{"compound": "In", "space_group": "Im-3m", "system": "(111) surface, 14.3 Å film", "method": "DFT (PBEsol)", "remark": "doubtful: it includes the strain energy of another functional's geometry", "surface energy per unit area [J/m^2]": 0.44, "experiment": "In (I4/mmm): mean surface energy 0.63 J/m² (generally measured just below melting point)"}
{"compound": "Hf3TiSe8", "space_group": "C2/m", "method": "PET-MAD-S 1.6+D3(BJ) (machine-learned potential)", "compression modulus [GPa]": 36}
{"compound": "delta-titanium hydride (1 1 0)", "space_group": "Fm-3m", "system": "t_film = 6.2 Å", "method": "DFT (r2SCAN)", "DOS near E_F (about ±0.2 eV) [states/eV per atom]": 0.580}
{"compound": "palladium ditelluride", "space_group": "P-3m1", "system": "V(Te) (q = 0), 27-atom supercell", "method": "DFT (PBEsol)", "average outward displacement of the defect's nearest neighbors [Å]": 0.121, "largest host-atom relaxation distance [Å]": 0.184}
{"compound": "GeIn2Te4", "system": "Cl(Te) (6-fold site) in a sheet, dopant: Cl, 6.25%", "method": "DFT (PBEsol)", "DOS near E_F (about ±0.4 eV) [states/eV per atom]": 0.243}
{"compound": "rock-salt lithium hydride (1 1 0)", "system": "t_film = 9.8 Å", "method": "rSCAN", "ionization potential (IP) [eV]": 4.49}
{"compound": "In4AlP5", "space_group": "I-4", "method": "PET-OMAD-S (machine-learned potential)", "elastic stiffness constant C44 [GPa]": 42.53}
{"compound": "tin dioxide (0001)", "space_group": "P3121", "system": "t_film = 8.3 Å", "method": "PET-OMAD-S (machine-learned potential)", "surface energy per unit area [J/m^2]": 0.55}
{"compound": "HfZrTaSe6", "system": "V(Se) (q = 0) (next to 2 Hf and 1 Ta) in a sheet, 27-atom supercell", "method": "DFT (PBEsol)", "remark": "doubtful", "work function φ [eV]": 4.93}
{"compound": "AuAg (10-10)", "space_group": "R-3m", "system": "t_film = 6.8 Å", "method": "DFT (PBE)", "DOS near E_F (about ±0.2 eV) [states/eV per atom]": 0.334}
{"compound": "FeCoNi (0 1 0)", "space_group": "Imm2", "system": "t_film = 5.3 Å", "method": "MACE-MPA-0 (machine-learned potential)", "surface energy per unit area [J/m^2]": 2.40}
{"compound": "CsRbH4P2O8", "space_group": "Pm", "method": "r²SCAN+D4", "remark": "doubtful: the cell and its end members may not have kept one structure", "alloy formation enthalpy from the P21/m parent compounds RbH2PO4 and CsH2PO4 [meV/atom]": 2.711}